HSE predicts that InHOS [P2_1/m] has a computed E_gap of 2.57 eV.
DFT-LDA predicts that Tl6AsPO8 [P3] (remark: doubtful: it includes the strain energy of another functional's geometry) has an energy of mixing ΔE_mix (reference states: Tl3PO4 and Tl3AsO4, both in space group P63) of -0.062 meV per atom.
r²SCAN predicts that Sr2ScNbO6 [C2/m] (+2.4% shear strain between [001] and [010]) has a mean nearest-neighbor separation of 2.109 Å, a minimum first-shell distance around O of 1.981 Å and a maximum first-shell bond length around oxygen of 2.103 Å.
DFT-LDA predicts that Nb2RhNiCu2Al2 [P-4m2] has a mean atomic volume of 13.5 Å3/atom.
AM05 predicts that Ir2PbGe [P-6m2] (remark: doubtful) has a near-Fermi-level density of states (DOS, window half-width ≈ 0.4 eV) of 0.429 states/eV per atom.
GGA-PBEsol predicts that Ba2RuRhPb2 [P-4m2] has a lowest zone-center optical phonon frequency (negative if imaginary) of 52.68 cm^-1.
HSE gives KAlSbH [R3m] (-1% biaxial strain in the (0001) plane) a computed E_gap of 2.36 eV.
r²SCAN predicts that PbSi6C [P3m1] has a lowest zone-center optical phonon frequency (negative if imaginary) of 37.17 cm^-1.